## (101)-oriented alpha-cristobalite SiO₂ with 4.9 surface NH₂ sites per nm², band of the symmetric Si-C stretch of CH3 bonded to Si (mixed with the bend of NH bonded to two Si; one mode per cell) at the reacting site after the step N-H* + SiMe3(NMe2) → N-SiMe3* + HNMe2, slab model with a cell area of 1.6 nm²
DFT (PBEsol) results
remark: one of several forms of this termination; the product may have lower forms
mean bond length ⟨r⟩ of the stretching bonds: 1.874 Å